RuAl (Pm-3m), antisite disorder, long-range order parameter 0.00, where 1 is ordered and 0 random, atoms at rest, averaged over directions by LDA + Kubo-Greenwood on PBEsol geometries (remark: not checked against measurements; run without spin, though such a defect may be magnetic; a cell changed shape, which a film might not allow) -> residual (zero-temperature) resistivity 182 uOhm cm
gas-phase dissociative electron attachment e⁻ + WF6(PMe3) → WF6⁻ + PMe3 by r2SCAN-D4//ωB97X-D3(BJ) (remark: not checked against measurements) -> thermochemical onset at 0 K -2.00 eV
beta-Si3N4, Mn_Si, 0 charge state, S = 3/2, symmetry close to Cs by PBEsol on HSE06 geometries -> summed spin population Σρ(Mn) 2.49 electrons, summed spin population Σρ(N) 0.38 electrons, summed spin population Σρ(Si) 0.13 electrons
low-density amorphous InGaZnO4 (4.75 g/cm³), O atom (of a hydroxyl; neighbours Ga at 1.96 Å (which has 3 O), Ga at 2.17 Å (5 O), In at 2.22 Å (5 O); H at 1.002 Å; 1.0 Å from the defect) at an O vacancy holding two H (charge +2; as one H on metal and a hydroxyl; the missing O was bonded to 1 Ga and 2 Zn; nearest metals Ga at 1.8 Å, Zn at 2.5 Å, Zn at 2.8 Å, In at 3.1 Å and Ga at 3.7 Å) by HSE06 ΔSCF on r2SCAN geometries (remark: a learned potential made the glass; without the cell's charged background, about 0.2 eV higher per unit of positive charge) -> core-electron binding energy shift ΔCEBE of O 1s from the O mean in the defect-free film 2.15 eV